Computed values

the study of a defect (r²SCAN, against HSE06's band edges) predicts that interstitial Zn in ZrO2 (Pca21) has a defect's formation energy in mid-gap, under the growth that favours it of 2.66 eV and an interstitial's formation energy in mid-gap, from its element of 2.66 eV. the study of a defect (r²SCAN, against HSE06's band edges, with one trapped carrier's self-interaction removed) gives the Ru_i defect in alumotantite (aluminium tantalate) a defect's formation energy in mid-gap, under the growth that favours it of 1.95 eV and an interstitial's formation energy in mid-gap, from its element of 1.95 eV. the study of a defect (r²SCAN, against HSE06's band edges) gives the Cl_i defect in orthorhombic Y2TiO5 a defect's formation energy in mid-gap, under the growth that favours it of 1.51 eV and an interstitial's formation energy in mid-gap, from its element of 0.31 eV. the study of a defect (r²SCAN, against HSE06's band edges) predicts that interstitial Se in Mg2Ti3O8 (P63mc) has a defect's formation energy in mid-gap, under the growth that favours it of 1.11 eV and an interstitial's formation energy in mid-gap, from its element of 1.11 eV.